Simulation summary

tetragonal Hf2 Hg2 Mn1 (I4/mmm) by r2SCAN, with faces that a learned potential relaxed and DFT didn't → energy of formation of a 5 nm nanocrystal based on surface slabs optimised with an ML potential instead of DFT 0.186 eV atom⁻¹
Na3Mo3Sb2As (P21/m) by HSEsol, with faces that a learned potential relaxed and DFT didn't → energy of formation of a 5 nm nanocrystal based on surface slabs optimised with an ML potential instead of DFT -0.182 eV atom⁻¹
monoclinic Cs1 Nb4 Sb6 Ti2 (C2/m) by r2SCAN+rVV10, with faces that a learned potential relaxed and DFT didn't → energy of formation of a 5 nm nanocrystal based on surface slabs optimised with an ML potential instead of DFT -0.261 eV atom⁻¹
Ba2La2Zn13 (I4/mmm) by r2SCAN+rVV10, with faces that a learned potential relaxed and DFT didn't → energy of formation of a 5 nm nanocrystal based on surface slabs optimised with an ML potential instead of DFT -0.126 eV atom⁻¹
Ca3Mg2Ru2Si2 (I4/mmm) by r2SCAN+rVV10, with faces that a learned potential relaxed and DFT didn't → energy of formation of a 5 nm nanocrystal based on surface slabs optimised with an ML potential instead of DFT -0.270 eV atom⁻¹
rhombohedral I1 O6 Rb3 Sr1 (R3̄c) by r2SCAN, with faces that a learned potential relaxed and DFT didn't → energy of formation of a 5 nm nanocrystal based on surface slabs optimised with an ML potential instead of DFT -1.499 eV atom⁻¹
monoclinic In1 Na1 O3 Si1 (Cc) by r2SCAN, with faces that a learned potential relaxed and DFT didn't → energy of formation of a 5 nm nanocrystal based on surface slabs optimised with an ML potential instead of DFT -2.141 eV atom⁻¹
orthorhombic Er1 Ni1 Si1 (Pnma) by r2SCAN, with faces that a learned potential relaxed and DFT didn't → energy of formation of a 5 nm nanocrystal based on surface slabs optimised with an ML potential instead of DFT -0.653 eV atom⁻¹
tetragonal Cs1 Dy1 Ge4 Rh4 (P4/mmm) by r2SCAN, with faces that a learned potential relaxed and DFT didn't → energy of formation of a 5 nm nanocrystal based on surface slabs optimised with an ML potential instead of DFT -0.545 eV atom⁻¹
cubic O8 Sn7 (F4̄3m) by r2SCAN, with faces that a learned potential relaxed and DFT didn't → energy of formation of a 5 nm nanocrystal based on surface slabs optimised with an ML potential instead of DFT -1.293 eV atom⁻¹
Mg3Si2Te6 (P-31c) by r2SCAN+rVV10, with faces that a learned potential relaxed and DFT didn't → energy of formation of a 5 nm nanocrystal based on surface slabs optimised with an ML potential instead of DFT -0.513 eV atom⁻¹
monoclinic K3 Mo4 O12 (C2/m) by r2SCAN+U, with faces that a learned potential relaxed and DFT didn't → energy of formation of a 5 nm nanocrystal based on surface slabs optimised with an ML potential instead of DFT -2.033 eV atom⁻¹
orthorhombic As1 Sc3 Te1 (Pnma) by PBEsol, with faces that a learned potential relaxed and DFT didn't → energy of formation of a 5 nm nanocrystal based on surface slabs optimised with an ML potential instead of DFT -0.948 eV atom⁻¹
LiIr2Ge (Fm-3m) by r2SCAN, with faces that a learned potential relaxed and DFT didn't → energy of formation of a 5 nm nanocrystal based on surface slabs optimised with an ML potential instead of DFT -0.200 eV atom⁻¹
hexagonal K2 O2 (P6̄2m) by r2SCAN, with faces that a learned potential relaxed and DFT didn't → energy of formation of a 5 nm nanocrystal based on surface slabs optimised with an ML potential instead of DFT -1.087 eV atom⁻¹
tetragonal Fe5 Sb4 (I4/m) by r2SCAN, with faces that a learned potential relaxed and DFT didn't → energy of formation of a 5 nm nanocrystal based on surface slabs optimised with an ML potential instead of DFT 0.226 eV atom⁻¹
hexagonal Ag1 Te2 Tm6 (P6̄2m), face: (0 0 1) by r2SCAN, with faces that a learned potential relaxed and DFT didn't → energy of formation of a 5 nm nanocrystal based on surface slabs optimised with an ML potential instead of DFT -0.503 eV atom⁻¹
monoclinic YO(OH) by r2SCAN, with faces that a learned potential relaxed and DFT didn't → energy of formation of a 5 nm nanocrystal based on surface slabs optimised with an ML potential instead of DFT -2.795 eV atom⁻¹
orthorhombic Ge1 N2 Te1 Zr6 (Pmmn) by r2SCAN, with faces that a learned potential relaxed and DFT didn't → energy of formation of a 5 nm nanocrystal based on surface slabs optimised with an ML potential instead of DFT -1.009 eV atom⁻¹
BiInO3 (Pnma) by r2SCAN, with faces that a learned potential relaxed and DFT didn't → energy of formation of a 5 nm nanocrystal based on surface slabs optimised with an ML potential instead of DFT -1.419 eV atom⁻¹
rhombohedral Ga6 Ge1 Rb1 (R3̄m) by r2SCAN+rVV10, with faces that a learned potential relaxed and DFT didn't → energy of formation of a 5 nm nanocrystal based on surface slabs optimised with an ML potential instead of DFT -0.008 eV atom⁻¹
tetragonal Ca1 Co1 Ge1 (P4/nmm) by r2SCAN, with faces that a learned potential relaxed and DFT didn't → energy of formation of a 5 nm nanocrystal based on surface slabs optimised with an ML potential instead of DFT -0.272 eV atom⁻¹
orthorhombic Ca1 Co2 Ru2 Si4 Sr1 Y2 (P222₁) by r2SCAN, with faces that a learned potential relaxed and DFT didn't → energy of formation of a 5 nm nanocrystal based on surface slabs optimised with an ML potential instead of DFT -0.468 eV atom⁻¹
monoclinic O2 Si1 (C2) by r2SCAN+rVV10, with faces that a learned potential relaxed and DFT didn't → energy of formation of a 5 nm nanocrystal based on surface slabs optimised with an ML potential instead of DFT -2.769 eV atom⁻¹
MnInO3 (P63cm) by r2SCAN, with faces that a learned potential relaxed and DFT didn't → energy of formation of a 5 nm nanocrystal based on surface slabs optimised with an ML potential instead of DFT -1.846 eV atom⁻¹
hexagonal La1 Nb3 O6 (P6₃/mcm) by r2SCAN, with faces that a learned potential relaxed and DFT didn't → energy of formation of a 5 nm nanocrystal based on surface slabs optimised with an ML potential instead of DFT -2.777 eV atom⁻¹
hexagonal Al1 Cs1 Sb4 Sn2 Ti9 (P6̄m2) by r2SCAN+rVV10, with faces that a learned potential relaxed and DFT didn't → energy of formation of a 5 nm nanocrystal based on surface slabs optimised with an ML potential instead of DFT -0.211 eV atom⁻¹
Mg3In2Cl8 (R-3m) by r2SCAN+rVV10, with faces that a learned potential relaxed and DFT didn't → energy of formation of a 5 nm nanocrystal based on surface slabs optimised with an ML potential instead of DFT -1.774 eV atom⁻¹
CsHf10RhZn3Bi4 (P4mm) by r2SCAN+rVV10, with faces that a learned potential relaxed and DFT didn't → energy of formation of a 5 nm nanocrystal based on surface slabs optimised with an ML potential instead of DFT -0.159 eV atom⁻¹
hexagonal K1 S12 Se6 Ta1 W8 (P6₃/mmc) by r2SCAN+rVV10, with faces that a learned potential relaxed and DFT didn't → energy of formation of a 5 nm nanocrystal based on surface slabs optimised with an ML potential instead of DFT -0.766 eV atom⁻¹
Nb2VO3 (P4/mmm) by PBEsol, with faces that a learned potential relaxed and DFT didn't → energy of formation of a 5 nm nanocrystal based on surface slabs optimised with an ML potential instead of DFT -1.877 eV atom⁻¹
rhombohedral In2 K1 N3 Y4 (R3̄m) by PBEsol, with faces that a learned potential relaxed and DFT didn't → energy of formation of a 5 nm nanocrystal based on surface slabs optimised with an ML potential instead of DFT -1.039 eV atom⁻¹